CaLu2O4 in No. 62 / r²SCAN with HSE06 band edges / p-type doping limit above the VBM 1.13 eV / n-type pinning energy below the conduction band minimum 0.63 eV
Cd3SiO5 in No. 129, (101) facet, terminated by a half layer of Cd, with 2 O beneath, from the bulk band edges / HSE06 / VBM depth below vacuum 6.9 eV